{"compound": "SrCa3Zn2W2O12", "space_group": "P1", "method": "RPBE", "remark": "doubtful: it includes the strain energy of another functional's geometry", "heat of formation [eV per atom]": -2.21}
{"compound": "Sc2ZnSnO6", "space_group": "R3", "method": "HSE03", "calculated largest Eg near the Fermi energy [eV]": 4.478, "calculated gap between the highest occupied and lowest unoccupied levels [eV]": 4.478}
{"compound": "(110)-oriented CrTi3ZrN5 surface", "space_group": "I4mm", "system": "thickness t = 8.6 Å", "method": "r2SCAN", "total magnetic moment per atom [μ_B/atom]": 0.28}
{"compound": "(001)-oriented Ti2NbCN2 surface", "space_group": "Immm", "system": "thickness t = 4.6 Å", "method": "PBE", "mean density of states in a window of roughly ±0.2 eV centred on EF [states/eV per atom]": 0.440}
{"compound": "(100)-oriented orthorhombic perovskite strontium zirconate surface", "space_group": "Pnma", "system": "thickness t = 8.8 Å", "method": "PBE", "calculated Eg^dir [eV]": 3.542}
{"compound": "(100)-oriented TiFe3Co2 surface", "space_group": "Cmmm", "system": "thickness t = 8.0 Å", "method": "PBEsol", "remark": "doubtful: it includes the strain energy of another functional's geometry", "surface energy γ [J m-2]": 2.61}
{"compound": "AuCu3Sn4", "space_group": "P-3m1", "system": "(10-10) surface, 7.2 Å film", "method": "PBEsol", "surface energy γ [J m-2]": 0.91}
{"compound": "2H-aluminum nitride", "system": "neutral N vacancy, 36-atom supercell at -0.5% (0001) epitaxial strain", "method": "PBEsol", "net spin magnetisation per cell [Bohr magnetons]": 0.999, "maximum local spin moment [Bohr magnetons]": 0.070}
{"compound": "InS", "space_group": "P63/mmc", "system": "sheet, 2 layers", "method": "r2SCAN+D3(BJ)", "average nearest-neighbor distance [Å]": 2.521, "vertical height h between the lowest and highest atoms [Å]": 13.31, "mean interlayer distance [Å]": 8.180}
{"compound": "(11-20)-oriented CdBe4S3Se2 surface", "space_group": "R3m", "system": "thickness t = 5.4 Å", "method": "r2SCAN", "ionization potential [eV]": 6.43}
{"compound": "Ge3SiO8", "space_group": "Cmmm", "system": "neutral Si antisite on the Ge site (site 1 of 2), 24-site supercell", "method": "HSEsol", "calculated largest Eg near the Fermi energy [eV]": 3.726, "calculated gap between the highest occupied and lowest unoccupied levels [eV]": 3.726}
{"compound": "carbon", "space_group": "R-3m", "system": "sheet, 2-layer-thick film", "method": "optB86b-vdW", "frequency of the lowest Γ-point optical mode (negative values denote imaginary frequencies) [cm^-1]": -34.96}
{"compound": "(010)-oriented Li2VO3 surface", "space_group": "Cc", "system": "thickness t = 4.2 Å", "method": "MACE-MPA-0 (machine-learned potential)", "surface energy γ [J m-2]": 1.04}
{"compound": "Sn4As3P", "space_group": "Pm-3m", "method": "PBEsol", "mean density of states in a window of roughly ±0.4 eV centred on EF [states/eV per atom]": 0.347}
{"compound": "cubic Mn3Ga", "space_group": "Fm-3m", "method": "SevenNet-0 (machine-learned potential)", "remark": "not the ground state", "cell volume per atom [Å³/atom]": 12.2}
{"compound": "S", "space_group": "P3221", "method": "r2SCAN+rVV10", "B0 [GPa]": 17, "experiment": "S (orthorhombic, Fddd): bulk modulus = 7.7 GPa"}
{"compound": "SiGe2N4", "space_group": "I-42d", "method": "HSE06@PBE", "calculated largest Eg near the Fermi energy [eV]": 4.143, "calculated gap between the highest occupied and lowest unoccupied levels [eV]": 4.143}
{"compound": "ZrSnS2Te2", "space_group": "P3m1", "method": "PBE+D3(BJ)", "lattice parameter along the a axis [Å]": 3.824, "lattice parameter c [Å]": 12.38}
{"compound": "(010)-oriented TiTa3NbC5 surface", "space_group": "Imm2", "system": "thickness t = 4.4 Å", "method": "PET-OMat-S (machine-learned potential)", "surface energy γ [J m-2]": 1.51}
{"compound": "K2BiAsSnS6", "space_group": "P3", "method": "LDA", "density ρ [g/cm³]": 4.030, "average nearest-neighbor distance [Å]": 2.568, "lattice parameter along the a axis [Å]": 6.648, "lattice parameter c [Å]": 7.247, "mean As–neighbor distance (3 nearest neighbors) [Å]": 2.354, "mean Bi–neighbor distance (3 nearest neighbors) [Å]": 2.599}
{"compound": "(111)-oriented L12 Zr3Al surface", "system": "thickness t = 10.1 Å", "method": "WC", "remark": "doubtful: it includes the strain energy of another functional's geometry", "surface energy γ [J m-2]": 1.85}
{"compound": "(001)-oriented B-tantalum pentoxide surface", "space_group": "C2/c", "system": "thickness t = 8.1 Å", "method": "PBEsol", "surface energy γ [J m-2]": 1.63}
{"compound": "SrCd2As2", "space_group": "P-3m1", "system": "Sc at the Sr position, biaxially strained by +1.2% in the ordered crystal's own (0001) plane, 1 out of 6", "method": "PBEsol", "calculated gap between the highest occupied and lowest unoccupied levels [eV]": 0.000}
{"compound": "SnCdSSe", "space_group": "R3m", "system": "sheet, 2-layer-thick film", "method": "HSE06@PBE", "calculated bandgap energy [eV]": 1.28}